DFT results

Formula & Space group & Case & Method & Calculated E$_g$ [eV] \\
\hline
Pt$_4$ZrHfTi$_2$La$_2$ & C222 & on the lattice of La2Sc2HfZrPt4 & HSEsol+SOC & 0.0 \\
AuCl$_3$ & P2$_1$/c & - & r2SCAN+D3(BJ) & 1.4 \\